Simulation summary

Formula & Space group & System & Theory & Remark & Result \\
\hline
CsCl-type FeSi & - & at 12 GPa & HSE03 & - & atomic volume 9.6 A^3/atom \\
CaCrMnP2 & I-4m2 & - & DFT-LDA & - & net magnetization 0.53 Bohr magnetons per atom \\
TiZr$_3$Cu$_2$ & P4mm & - & AM05 & - & density of states within about 0.4 eV of the Fermi energy 0.812 states/eV per atom \\
BaMgAg$_2$In & I-4m2 & - & PET-MAD-S 1.6 (machine-learned potential) & - & ΔH$_f$ -0.32 eV atom⁻¹ \\
K2AlO2F & P-3m1 & on the lattice of K2RhO2F & DFT (PBEsol) & without LO-TO splitting & highest-frequency Γ mode without LO–TO splitting 580 cm⁻¹ \\
BaNiCu$_2$ & R3m & - & PET-OMat-S (machine-learned potential) & - & second-order elastic constant C$_{44}$ 10.03 GPa; polycrystalline Poisson's ratio ν (Hill average) 0.324 \\
α-PbO$_2$ & Pbcn & +1% axial strain along [100] at fixed cross-section & r2SCAN meta-GGA & - & mean nearest-neighbour distance 2.144 Å; minimum first-shell distance around O 2.144 Å; distance from oxygen to the furthest atom in its first coordination sphere 2.243 Å \\
MgBeZn2Se4 & P3m1 & - & DFT (PBEsol) & without LO-TO splitting & highest-frequency Γ mode without LO–TO splitting 512 cm⁻¹ \\
NiPt$_5$Fe$_2$ & I4/mmm & (001) plane strained biaxially by -1.2% & EAM (force field) & - & atomic volume 13.3 A^3/atom \\
Ti$_6$MoWCo$_4$ & I4/mmm & - & MS-B86bl & - & atomic volume 14.0 A^3/atom \\
W$_2$ZnO$_4$ & Fd-3m & - & HSE06 hybrid DFT & - & density of states within about 0.4 eV of the Fermi energy 0.289 states/eV per atom \\
ZrCoZnIn & F-43m & - & r2SCAN meta-GGA & - & atomic volume 16.1 A^3/atom \\
InVO4 & Cmcm & +1.5% shear strain between [010] and [001] & r2SCAN+rVV10 & - & strain energy 0.461 meV/atom; shear stress component 0.737 GPa \\
BaIrRhB$_2$ & I-4m2 & - & r2SCAN meta-GGA & - & ΔH$_f$ -0.60 eV atom⁻¹ \\
Ti$_5$CN$_4$ & P-6m2 & - & DFT-LDA & - & density of states within about 0.2 eV of the Fermi energy 0.926 states/eV per atom; largest local magnetic moment (spin contribution) 0.000 μB \\
gamma-P3N5 & Imm2 & -3% uniaxial strain along [100], other dimensions held & SCAN+rVV10 & - & strain energy 25.14 meV/atom; axial stress under uniaxial loading (tensile positive) -29.92 GPa \\